DFT-HSE06 gives La2Mn6Rh7WO24 (space group P-1) a formation energy of -1.7 eV/atom. DFT-r2SCAN gives Ca5Au4 (space group P21/c) a formation energy of -0.8 eV/atom. r²SCAN+rVV10 predicts that ZrHg (space group P4/mmm) has a formation energy of -0.3 eV/atom. r²SCANh predicts that La12NbSb3O28 (space group C2/m) has a formation energy of -3.3 eV/atom. In experiments on Co2Al5 (P63/mmc), the formation enthalpy is -70 kcal/mol (hexagonal). DFT-r2SCAN predicts that Co2Al5 (space group P63/mmc) has a formation energy of -0.4 eV/atom. DFT-r2SCAN predicts that Sr2BiVO6 (space group Cmc21) has a formation energy of -2.7 eV/atom. DFT-r2SCAN gives Ga7AlP8 (space group F-43m) a formation energy of -0.5 eV/atom. DFT-r2SCAN predicts that MnAl2Si (space group P63/mmc) has a formation energy of -0.2 eV/atom. DFT-r2SCAN gives Sc6Hf30N24F (space group P1) (no spin) a formation energy of -1.6 eV/atom. Measurements on MgAl2O4 (spinel, Fd-3m) find a formation enthalpy of -2288 kJ/mol (298 K). DFT-r2SCAN predicts that calcium ferrite-type MgAl2O4 has a formation energy of -3.2 eV/atom. DFT-r2SCAN predicts that LiTi16Nb8Ge16 (space group P4/m) (no spin) has a formation energy of -0.6 eV/atom. r²SCAN+rVV10 predicts that Cs3(SeH)Se (space group P21/c) has a formation energy of -1.1 eV/atom. DFT-r2SCAN gives YNiRuSi2 (space group I-4m2) a formation energy of -0.9 eV/atom. DFT-r2SCAN gives Au2TeS (space group Cm) a formation energy of -0.1 eV/atom. DFT-r2SCAN gives Zr3SiO8 (space group I-42m) a formation energy of -3.5 eV/atom. DFT-r2SCAN gives Y3Pd2Au3 (space group P-62m) a formation energy of -0.9 eV/atom. DFT-r2SCAN predicts that DyCoSi (space group Pnma) has a formation energy of -0.7 eV/atom. DFT-r2SCAN predicts that Ta16SnC8As7 (space group P-6m2) has a formation energy of -0.6 eV/atom. DFT-r2SCAN gives Mn5Al2Ge (space group I4/mmm) a formation energy of -0.2 eV/atom. HSEsol gives MgHg3Cd8S12 (space group P1) a formation energy of -0.7 eV/atom. DFT-r2SCAN predicts that La4RuSi5O18 (space group Pm) has a formation energy of -3.1 eV/atom. DFT-r2SCAN gives Co6Si2B (space group Imm2) a formation energy of -0.2 eV/atom. DFT-r2SCAN gives Sc3Bi2S (space group P-3m1) a formation energy of -1.2 eV/atom. DFT-r2SCAN gives Pt2Cu (space group C2/m) a formation energy of -0.1 eV/atom.